DFT results

* Pt substituting for one Rh atom at a depth of 1.2 Å in Rh(110): BEEF-vdW on rescaled rev-vdW-DF2 geometries (remark: the same calculation in rev-vdW-DF2 missed its lab check on pure metals) Pt_Rh defect formation energy with chemical potentials from solid Pt and solid Rh -0.14 eV, energy of segregation from the corresponding site 5.2 Å deep to this site (negative if favorable) -0.11 eV
* Si-terminated TaSi2(10-12) surface with one Si atom at 4.2 Å depth replaced by B: RPBE on rescaled rev-vdW-DF2 geometries (remark: the same calculation in rev-vdW-DF2 missed its lab check on pure metals) substitution energy of B for Si (B referenced to gas-phase BH3 minus 3/2 H2, Si to solid Si) 0.67 eV
* stepped Ru(10-15) with one top-plane Ru atom replaced by As: rev-vdW-DF2 (remark: this method missed its lab check on pure metals) substitution energy of As for Ru (As referenced to gas-phase AsH3 minus 3/2 H2, Ru to solid Ru) -3.21 eV, energy of segregation from the corresponding site 3.9 Å deep to this site (negative if favorable) -3.20 eV
* single Al-for-W substitution 3.1 Å under the terminating Si plane of tetragonal WSi2(112): rev-vdW-DF2 (remark: this method missed its lab check on pure metals) Al_W defect formation energy with chemical potentials from solid Al and solid W 1.98 eV, energy of segregation from the corresponding site 5.1 Å deep to this site (negative if favorable) -0.22 eV
* N in place of one Ir atom 0.6 Å below the Si-terminated IrSi(011) surface, axes b < a < c, N relaxes off the site: BEEF-vdW on rescaled rev-vdW-DF2 geometries (remark: the same calculation in rev-vdW-DF2 missed its lab check on pure metals) substitution energy of N for Ir (N referenced to gas-phase NH3 minus 3/2 H2, Ir to solid Ir) 2.44 eV
* Pt substituting for one Pd atom at a depth of 1.9 Å in Pd(100): r2SCAN+rVV10 on rescaled rev-vdW-DF2 geometries (remark: the same calculation in rev-vdW-DF2 missed its lab check on pure metals) Pt_Pd defect formation energy with chemical potentials from solid Pt and solid Pd -0.09 eV, energy of segregation from the corresponding site 3.9 Å deep to this site (negative if favorable) 0.02 eV
* O_Ni in δ-Ni2Si(100) (Ni-terminated, 4.4 Å below the surface), c > a > b cell setting, O does not stay on the site when relaxed: RPBE on rescaled rev-vdW-DF2 geometries (remark: the same calculation in rev-vdW-DF2 missed its lab check on pure metals; the clean slab may be magnetic) substitutional defect formation energy E_f (μ_O from gas-phase H2O minus H2, μ_Ni from the ferromagnetic elemental solid) 2.90 eV
* Zr-for-Ti substitution in amorphous TiN, average over sites: RPBE on r2SCAN geometries (remark: not checked against measurements; a learned potential made the glass) E_f of the substitutional defect relative to bulk Zr and bulk Ti -0.03 eV
* Cu in place of one Mo atom 0.1 Å below the Mo/Si-terminated tetragonal MoSi2(110) surface: BEEF-vdW on rescaled rev-vdW-DF2 geometries (remark: the same calculation in rev-vdW-DF2 missed its lab check on pure metals) Cu_Mo defect formation energy with chemical potentials from solid Cu and solid Mo 0.51 eV, energy of segregation from the corresponding site 4.6 Å deep to this site (negative if favorable) -2.72 eV
* Ag in place of one Ti atom 1.3 Å below the Al-terminated Al3Ti(110) surface, Ag relaxes off the site: RPBE on rescaled rev-vdW-DF2 geometries (remark: the same calculation in rev-vdW-DF2 missed its lab check on pure metals) Ag_Ti defect formation energy with chemical potentials from solid Ag and solid Ti 1.41 eV, energy of segregation from the corresponding site 4.0 Å deep to this site (negative if favorable) -0.05 eV
* stepped Ir(211) with one top-plane Ir atom replaced by Ga: RPBE on rescaled rev-vdW-DF2 geometries (remark: the same calculation in rev-vdW-DF2 missed its lab check on pure metals) substitution energy of Ga for Ir (Ga referenced to gas-phase GaH3 minus 3/2 H2, Ir to solid Ir) -2.93 eV, energy of segregation from the corresponding site 4.6 Å deep to this site (negative if favorable) -1.60 eV
* CoSi(100) slab with one O atom substituted at the Co site 3.0 Å below its Co/Si-terminated surface, O displaced from the lattice site after relaxation: rev-vdW-DF2 (remark: this method missed its lab check on pure metals; the clean slab may be magnetic; run without spin, though it may be magnetic) substitutional defect formation energy E_f (μ_O from gas-phase H2O minus H2, μ_Co from the ferromagnetic elemental solid) 2.51 eV
* substitutional P at the Si site 3.8 Å below the Co/Si-terminated CoSi2(110) surface: rev-vdW-DF2 (remark: this method missed its lab check on pure metals) substitution energy of P for Si (P referenced to gas-phase PH3 minus 3/2 H2, Si to solid Si) -0.21 eV
* I in place of one Ru atom 2.1 Å below the Al/Ru-terminated RuAl(110) surface: BEEF-vdW on rescaled rev-vdW-DF2 geometries (remark: the same calculation in rev-vdW-DF2 missed its lab check on pure metals) substitution energy of I for Ru (I referenced to gas-phase HI minus ½ H2, Ru to solid Ru) 3.42 eV, energy of segregation from the corresponding site 4.2 Å deep to this site (negative if favorable) -0.62 eV
* Cu substituting for one Co atom 4.0 Å beneath the (0001) surface of ferromagnetic Co: r2SCAN+rVV10 on rescaled rev-vdW-DF2 geometries (remark: the same calculation in rev-vdW-DF2 missed its lab check on pure metals) E_sub (Cu from Cu(s), Co to FM Co(s)) 0.49 eV
* substitutional As at the Rh site 4.3 Å below the Al/Rh-terminated RhAl(110) surface: BEEF-vdW on rescaled rev-vdW-DF2 geometries (remark: the same calculation in rev-vdW-DF2 missed its lab check on pure metals) substitution energy of As for Rh (As referenced to gas-phase AsH3 minus 3/2 H2, Rh to solid Rh) 3.18 eV
* Ir-for-Ru substitution in amorphous Ru70Ta30, average over sites: r2SCAN (remark: not checked against measurements; a learned potential made the glass) E_f of the substitutional defect relative to bulk Ir and bulk Ru -0.44 eV
* substitutional Pt at the Ti site 4.7 Å below the Si-terminated C54-TiSi2(111) surface, c > b > a cell setting: RPBE on rescaled rev-vdW-DF2 geometries (remark: the same calculation in rev-vdW-DF2 missed its lab check on pure metals; the clean surface is partly reconstructed) Pt_Ti defect formation energy with chemical potentials from solid Pt and solid Ti 1.34 eV
* substitutional Si at the Cu site 1.0 Å below the Al-terminated θ-CuAl2(001) surface: r2SCAN+rVV10 on rescaled rev-vdW-DF2 geometries (remark: the same calculation in rev-vdW-DF2 missed its lab check on pure metals) Si_Cu defect formation energy with chemical potentials from solid Si and solid Cu 0.83 eV
* substitutional B at the Co site 2.1 Å below the Al/Co-terminated CoAl(110) surface, B displaced from the lattice site after relaxation: r2SCAN+rVV10 on rescaled rev-vdW-DF2 geometries (remark: the same calculation in rev-vdW-DF2 missed its lab check on pure metals; the slab may have a lower magnetic state) E_f(B_Co) vs. BH3(g) − 3/2 H2(g) and FM solid Co 0.83 eV
* NiSi(010) slab with one C atom substituted at the Ni site 1.6 Å below its Ni/Si-terminated surface, c > a > b cell setting, C does not stay on the site when relaxed: RPBE on rescaled rev-vdW-DF2 geometries (remark: the same calculation in rev-vdW-DF2 missed its lab check on pure metals) substitutional formation energy (C from CH4(g) − 2 H2(g), Ni to ferromagnetic solid Ni) 3.58 eV, energy of segregation from the corresponding site 5.0 Å deep to this site (negative if favorable) -1.21 eV
* Si-terminated ZrSi2(021) surface with one Si atom at 5.3 Å depth replaced by Ru, axes c < a < b, Ru relaxes off the site: r2SCAN+rVV10 on rescaled rev-vdW-DF2 geometries (remark: the same calculation in rev-vdW-DF2 missed its lab check on pure metals) Ru_Si defect formation energy with chemical potentials from solid Ru and solid Si 0.96 eV
* gallium substituted for one silicon atom 1.4 Å beneath the silicon-terminated (011) surface of RhSi with the MnP-type structure, indexed with b < a < c: RPBE on rescaled rev-vdW-DF2 geometries (remark: the same calculation in rev-vdW-DF2 missed its lab check on pure metals) substitution energy of Ga for Si (Ga referenced to gas-phase GaH3 minus 3/2 H2, Si to solid Si) -0.35 eV, energy of segregation from the corresponding site 4.2 Å deep to this site (negative if favorable) 0.06 eV
* substitutional Cu at the Sc site 0.2 Å below the Al/Sc-terminated Al3Sc(111) surface: RPBE on rescaled rev-vdW-DF2 geometries (remark: the same calculation in rev-vdW-DF2 missed its lab check on pure metals) Cu_Sc defect formation energy with chemical potentials from solid Cu and solid Sc 1.90 eV, energy of segregation from the corresponding site 4.9 Å deep to this site (negative if favorable) -0.45 eV
* P in place of one Mo atom 0.6 Å below the Si-terminated Mo3Si(110) surface, P relaxes off the site: RPBE on rescaled rev-vdW-DF2 geometries (remark: the same calculation in rev-vdW-DF2 missed its lab check on pure metals) substitution energy of P for Mo (P referenced to gas-phase PH3 minus 3/2 H2, Mo to solid Mo) 0.87 eV, energy of segregation from the corresponding site 4.1 Å deep to this site (negative if favorable) -0.26 eV
* Si-terminated NiSi2(111) surface with one Si atom at 3.0 Å depth replaced by C, C displaced from the lattice site after relaxation: r2SCAN+rVV10 on rescaled rev-vdW-DF2 geometries (remark: the same calculation in rev-vdW-DF2 missed its lab check on pure metals; a whole plane shifted sideways, so it may depend on the slab's size) formation energy of substitutional C at the Si site with respect to CH4(g) − 2 H2(g) and Si(s) 5.27 eV
* Hf substituting for one Ta atom at a depth of 4.6 Å in Ta(110): rev-vdW-DF2 (remark: this method missed its lab check on pure metals) Hf_Ta defect formation energy with chemical potentials from solid Hf and solid Ta 0.38 eV
* Si in place of one Cu atom in the top plane of the Cu(110) surface: BEEF-vdW on rescaled rev-vdW-DF2 geometries (remark: the same calculation in rev-vdW-DF2 missed its lab check on pure metals) Si_Cu defect formation energy with chemical potentials from solid Si and solid Cu -0.32 eV, energy of segregation from the corresponding site 3.7 Å deep to this site (negative if favorable) -0.18 eV
* Ga in place of one Mo atom 3.0 Å below the Mo(100) surface: BEEF-vdW on rescaled rev-vdW-DF2 geometries (remark: the same calculation in rev-vdW-DF2 missed its lab check on pure metals) substitution energy of Ga for Mo (Ga referenced to gas-phase GaH3 minus 3/2 H2, Mo to solid Mo) -1.53 eV
* substitutional Ge at the Si site 2.1 Å below the Ru/Si-terminated CsCl-type RuSi(110) surface: r2SCAN+rVV10 on rescaled rev-vdW-DF2 geometries (remark: the same calculation in rev-vdW-DF2 missed its lab check on pure metals) Ge_Si defect formation energy with chemical potentials from solid Ge and solid Si 1.07 eV, energy of segregation from the corresponding site 4.2 Å deep to this site (negative if favorable) 0.07 eV
* PtSi(011) slab with one Sn atom substituted at the Pt site 1.0 Å below its Si-terminated surface, c > a > b cell setting, Sn does not stay on the site when relaxed: RPBE on rescaled rev-vdW-DF2 geometries (remark: the same calculation in rev-vdW-DF2 missed its lab check on pure metals) impurity formation energy E_form for Sn in place of Pt, relative to the elemental solids α-Sn and Pt 1.29 eV
* S substituting for one Nb atom at a depth of 4.6 Å in Nb(110): RPBE on rescaled rev-vdW-DF2 geometries (remark: the same calculation in rev-vdW-DF2 missed its lab check on pure metals) substitution energy ΔE_sub (S reservoir: H2S gas minus H2, Nb reservoir: solid Nb) 0.08 eV